Simulation summary

Compound	Space group	Case	Method	Remark	Mode frequency (harmonic) [cm-1]
HfO₂	Pca2₁, No. 29	(Sr_{Hf}–C_{O}) defect complex, charge +1, at a 3-fold site of O, C1 symmetry, local vibrational mode: the highest of 2	RPBE at r²SCAN's lattice	its lab check passed, but had no case like this	1048